{"compound": "GaInTe2", "space_group": "P6_3mc, hexagonal", "system": "atomically thin sheet, 2 ML", "method": "PBE+D3(BJ)", "cleavage energy [J m-2]": 0.31}
{"compound": "MoNbS4", "space_group": "Cm, monoclinic", "system": "atomically thin sheet, 1L", "method": "PBE+D3(BJ)", "cleavage energy [J m-2]": 0.57}
{"compound": "NiTiCl6", "space_group": "R3", "system": "sheet, 1 layer", "method": "MACE-MPA-0+D3(BJ) (machine-learned potential)", "cleavage energy [J m-2]": 0.18}
{"compound": "1T-tantalum(IV) sulfide", "system": "atomically thin sheet, 2 ML", "method": "r²SCAN+D3(BJ)", "cleavage energy [J m-2]": 0.48}
{"compound": "NbSe2", "space_group": "P63/mmc", "system": "sheet, 3 layers", "method": "PBE+D3(BJ)", "cleavage energy [J m-2]": 0.59}
{"compound": "SnZrSSe3", "space_group": "Cm, monoclinic", "system": "atomically thin sheet, 2 ML", "method": "PET-MAD-S 1.6+D3(BJ) (machine-learned potential)", "cleavage energy [J m-2]": 0.33}
{"compound": "BiSb3Se2Te4", "space_group": "Pm, monoclinic", "system": "atomically thin sheet, 1L", "method": "PBE+D3(BJ)", "cleavage energy [J m-2]": 0.46}
{"compound": "PtSnS4", "space_group": "P2/m, monoclinic", "system": "atomically thin sheet, 2 ML", "method": "PBE+D3(BJ)", "cleavage energy [J m-2]": 0.44}
{"compound": "InSbSTe2", "space_group": "R3m, rhombohedral", "system": "atomically thin sheet, 3 ML", "method": "PBE+D3(BJ)", "remark": "doubtful", "cleavage energy [J m-2]": 0.37}
{"compound": "Sn4TeS3Se4", "space_group": "P3m1", "system": "sheet, 2 layers", "method": "PBE+D3(BJ)", "cleavage energy [J m-2]": 0.38}
{"compound": "MoSSe", "space_group": "Cm, monoclinic", "system": "atomically thin sheet, 1L", "method": "r²SCAN+D3(BJ)", "cleavage energy [J m-2]": 0.43}
{"compound": "TlGaSeTe", "space_group": "R3m", "system": "sheet, 4 layers", "method": "r²SCAN+D3(BJ)", "remark": "doubtful: it includes the strain energy of another functional's geometry", "cleavage energy [J m-2]": 0.27}